PBE run on GaInAsSb (space group P3m1), (11-20)-oriented surface, 8.7 Å thick film finished: ionization energy = 4.85 eV
LDA run on AlGaIn2N4 (space group P3m1), neutral N-site vacancy (next to 3 Al and 1 Ga), 32-atom supercell, referenced to the pure elements (remark: doubtful: it includes the strain energy of another functional's geometry) finished: defect formation energy = 4.49 eV
r2SCAN+D3(BJ) run on 4Hb-TaSe2 (space group P6_3/mmc), 2D sheet, 1L finished: mean distance to the nearest neighbour = 2.594 Å, height between the outermost atoms = 3.258 Å, lattice constant a = 3.497 Å
vdW-DF-cx run on antifluorite K2S finished: calculated band gap = 2.73 eV
PBE run on CuBa2O3 (space group Immm) finished: energy of formation = -2.07 eV/atom
r²SCAN run on SiGe (space group Cm), neutral Si vacancy (next to 2 Ge and 2 Si), 36-atom cell finished: calculated gap between filled and empty levels = 0.000 eV
PBE run on Ni2GeSi (space group Pmc21) (remark: without LO-TO splitting) finished: top optical phonon = 365 cm-1
PBE run on Au2Na2TeSe (space group Amm2), (0 1 0)-oriented surface, 7.0 Å thick film finished: electron affinity = 3.74 eV
PBEsol run on AlGaNAs (space group P3m1) finished: volume = 16.0 Å³/atom
PBEsol run on Sn2PbSiGe4 (space group Pm), Bi substituting for Sn (next to 4 Ge), 12.5% Bi finished: density of states within about 0.4 eV of the Fermi level = 0.227 states/eV per atom
PBEsol run on AlGaAu (space group R-3m) finished: lattice constant a = 4.269 Å, lattice constant c = 20.92 Å
LDA run on PbSnS2 (space group R-3m), (10-10) surface, 7.1 Å film finished: ionization energy = 5.17 eV